crystal, space group, system, theory, remark, result
"TiN(111), with a full layer of NH in the places of the next N", -, "Si atom (in C4H12NSi; bonded to 2 H and N, and to N of the surface) of the adsorbed product of the step N-H* + SiH2(NEt2)2 → N-SiH2(NEt2)* + HNEt2, coverage 1.08 per nm²", r2SCAN ΔSCF on r2SCAN+rVV10 geometries, "its lab check passed, but had no case like this; an idealized termination; the product may have lower forms; the hole is probably overscreened in this small cell", "Si 2p3/2 core-level binding energy (CLBE, Fermi-level reference, aligned to one measured peak) 101.24 eV"
Cu_In-H complex near the a-HfO2/a-In2O3 interface, -, 3.2 Å into the amorphous In2O3 from interface 1, DFT-r2SCAN, one site in one model; includes a wider rearrangement of the stack; its depth differs with its charge; not checked against measurements, "H binding energy at fixed charge state q = +3 (free-atom reference, positive = bound) 5.34 eV; H binding energy at fixed charge state q = +2 (free-atom reference, positive = bound) 3.75 eV; H binding energy at fixed charge state q = +1 (free-atom reference, positive = bound) 5.21 eV; H binding energy at fixed charge state q = 0 (free-atom reference, positive = bound) 4.12 eV; hydrogen binding energy (positive when bound, relative to the free atom) for a midgap Fermi level in amorphous In2O3 4.53 eV; E_bind of H (isolated-atom reference, positive = stable against loss of the atom), EF at the amorphous In2O3 CBM 4.12 eV"
bare molybdenum (110) substrate, -, "band of the C-H stretch of CH2 bonded to C and two Mo (the lower in wavenumber of 2 such; one mode per cell) at the reacting site after the step Et* → CH2=CH2* + H* (earlier: Et is adsorbed alone), 1.1 nm² cell", DFT-PBEsol, not checked against measurements; the product may have lower forms, "integrated IR absorption intensity per cell, polarised along the surface normal 0.2 km/mol"
β-Ga2O3, -, "Na_Ga defect, on the Ga site with 6 O neighbours at a mean 2.00 Å, net spin 1 μB at charge -1 and 0 μB at charge -2", DFT-HSE06, such values missed their lab check, full width at half maximum of the emission band at 0 K for electron capture at charge -1 0.57 eV
amorphous SiO2 with 4.1 OH per nm², -, "reaction O-H* + SiMe3(NEt2) → O-SiMe3* + HNEt2 (first ligand exchange), 1.45 nm² cell", RPBE//r2SCAN+rVV10, r2SCAN+rVV10 missed its lab check on barriers; a higher saddle may lie on the way; one patch of a glass that a learned potential made; the reference surface relaxed to a lower form; the saddle covers only a later part of the step; the saddle covers only part of the step, reverse barrier from the adsorbed products 1.07 eV
surface-hydroxylated α-Al2O3(1-102) with both non-bridging (4.1 nm⁻²) and bridging (4.1 nm⁻²) OH, -, "band of the bend of OH bonded to three Al (the higher in wavenumber of 2 such; 3 modes per cell) at the reacting site before the step O-H* + SiMe3(NMe2) → O-SiMe3* + HNMe2, 1.2 nm² cell", r2SCAN+rVV10, such values missed their lab check in r2SCAN+rVV10, harmonic wavenumber of the lowest mode in the band 1225 cm-1; upper end of the band's harmonic frequency range 1251 cm-1
Co diffusion along the Σ5(310)[001] STGB in fcc Rh, -, -, DFT-PBEsol, the same calculation in r2SCAN missed its lab check; may depend on the cell's width, migration energy of the Co interstitial or interstitialcy along [001] 1.60 eV; migration energy of the Co interstitial or interstitialcy along [1-30] 1.16 eV
OsSi, "Pm-3m, cubic", "free-standing 0.87 nm diameter [111] nanowire, 24 atoms per repeat, as Os12Si12, 300 K, current along the wire", DFT-r2SCAN, not checked against measurements; another spin state competes, "ballistic conductance 7.30 G₀; ballistic conductance per unit cross-sectional area 0.944 ×10¹⁵ S/m²; bulk-normalized ballistic conductance per area 2.01; bulk-normalized conductivity (CRTA, same τ as bulk) 0.758"